Simulation summary

With DFT-PBEsol, we obtain for a (11-20)-oriented surface of Ba2ClP in R-3m, #166 (6.8 Å thick layer) an ionisation energy of 2.9 eV.